DFT results

[r2SCAN+rVV10] SnHg₃Te₂F₆ in C2/m, #12: energy above hull = 0.0 meV/atom, cohesive energy = 3.07 eV/atom, density = 7.48 g/cm³, formation energy with spin-orbit coupling = -1.725 eV/atom